Computed values

one V atom on a free-standing trigonal-prismatic (1H) NbS$_2$ monolayer missing one S atom from its upper face, landing site when arriving from above by rev-vdW-DF2 -> net Bader charge of V 0.72 e, Hirshfeld spin moment of V 1.25 μB, M$_{tot}$ 1.08 μB, closest V–S distance 2.28 angstrom, closest V–Nb distance 2.62 angstrom